Simulation summary

Calculations on MgHfO3 in R-3 with LDA (VWN) yield an electron effective mass of 1.97 electron masses.
Calculations on Ba$_3$OS$_2$ in P-3m1, trigonal with WC yield an electron effective mass of 0.46 electron masses.
With TASK, we obtain for Pb3CdS2Se2 in R-3m an electron effective mass of 0.28 electron masses.
With PBEsol, we obtain for RbNaAuBi in Ama2, orthorhombic (remark: doubtful: two programs disagree under PBEsol) an electron effective mass of 0.31 electron masses.
With LDA, we obtain for MgAl$_2$Te$_4$ in R-3m, rhombohedral an electron effective mass of 0.14 electron masses.
Calculations on Si$_3$GeS$_6$Se$_2$ in P1, triclinic with r2SCAN yield an electron effective mass of 0.96 electron masses.
With LDA, we obtain for Ga$_4$AlBN$_6$ in R3, rhombohedral an electron effective mass of 0.28 electron masses.
With HISS, we obtain for Be$_2$CdPbSe$_4$ in I-4, tetragonal an electron effective mass of 0.52 electron masses.
With r2SCAN, we obtain for Cd$_2$Mg$_2$HgZnS$_6$ in Cm, monoclinic an electron effective mass of 0.21 electron masses.
With r2SCAN, we obtain for Rb$_2$Sc$_2$F$_4$BrCl$_3$ in I4mm, tetragonal (remark: doubtful) an electron effective mass of 1.73 electron masses.
With r2SCAN, we obtain for BaCu$_2$SiS$_3$Se in P1, triclinic an electron effective mass of 0.47 electron masses.
With HSE06, we obtain for Zn$_2$GaPN$_4$ in I-4, tetragonal an electron effective mass of 0.31 electron masses.
Calculations on Cs$_2$CaCdBr$_6$ in Fm-3m, cubic with mBEEF yield an electron effective mass of 0.40 electron masses.
Calculations on NaLiTe in F-43m, cubic with LDA+SOC yield an electron effective mass of 0.22 electron masses.
Calculations on CaLa2HfO6 in R3 with r2SCAN yield an electron effective mass of 1.02 electron masses.
Calculations on MgHg2Te3 in Cmc21 with optB86b-vdW (remark: doubtful: the gap is so narrow that the bands may be inverted) yield an electron effective mass of 0.03 electron masses.
With PBEsol, we obtain for LiSrSb in P6$_3$/mmc, hexagonal an electron effective mass of 0.35 electron masses.
With r2SCAN, we obtain for BaScS$_2$F in P4/mmm, tetragonal an electron effective mass of 0.39 electron masses.
Calculations on Cd$_2$Be$_2$SSe$_3$ in P3m1, trigonal with rMS-RPBEl yield an electron effective mass of 0.19 electron masses.
Calculations on MgGe$_2$O$_5$ in Cmcm, orthorhombic with PBEsol yield an electron effective mass of 0.30 electron masses.
Calculations on Fr$_3$TeS in P-6, hexagonal with PBEsol yield an electron effective mass of 0.24 electron masses.
Calculations on MgCd$_2$ZnS$_4$ in Pm, monoclinic with r²SCAN+D4 yield an electron effective mass of 0.20 electron masses.
With GAM, we obtain for CsRbCdZnF$_6$ in F-43m, cubic an electron effective mass of 0.44 electron masses.
With HSE06, we obtain for Ba3Zn2O5 in Immm (remark: doubtful) an electron effective mass of 0.39 electron masses.